α-cristobalite SiO2(101) with 4.9 single silanols per nm², band of the Hf-N stretch of N bonded to two C and Hf (mixed with the skeletal bend at N bonded to two C and Hf; rock of CH3 bonded to N; 2 modes per cell) at the reacting site after the step Ge-O-H* + Hf(NMe2)4 → Ge-O-Hf(NMe2)3* + HNMe2 (earlier: GeCl4 binds at O-H and loses Cl as HCl, then H2O replaces the grafted group's Cl with OH, releasing HCl (three times)), 1.6 nm² cell | DFT (PBEsol) (remark: the product may have lower forms) | average length of the stretching bonds 2.064 angstrom